Computed values

We ran DFT-r2SCAN on Co4Si4TaZr (Cmmm) (+0.8% biaxial strain in the (001) plane) and found that its distance from tantalum to the furthest atom in its first coordination sphere is 3.032 Å and its strain perpendicular to the (001) plane is -0.422 %.
When K2TeBr4 (I4/mmm) is calculated with rSCAN, the atomic volume is 36.0 Å3/atom.
When Al2As2InP (I-4m2) is calculated with GFN1-xTB (tight binding), the Voigt–Reuss–Hill shear modulus is 17.27 GPa, the polycrystalline Young's modulus (Hill) is 47.58 GPa, the stiffness matrix element C11 is 100.5 GPa, the stiffness matrix element C12 is 40.71 GPa, the stiffness matrix element C13 is 55.06 GPa and the stiffness matrix element C33 is 80.44 GPa.
When SrPbCu2P2 (P-3m1) is calculated with DFT-PBEsol, the minimum optical phonon frequency ω_min at the Γ point (imaginary modes negative) is 57.64 1/cm.
We ran DFT-PBEsol on La2Sc (I4/mmm) and found that its formation energy per atom is 0.06 eV/atom.
When LaO3Sc (C2/c) is calculated with DFT-PBEsol, the electron effective mass is 1.25 m_0.
We ran GW (G₀W₀@HSE06) on Na2AgCuTe2 (P-6m2) and found that its theoretical minimum vertical band gap is 1.448 eV.
We ran PET-OMat-S (machine-learned potential) on CCr (Fm-3m) (+0.8% biaxial strain in the (110) plane) and found that its atomic volume is 8.5 Å3/atom.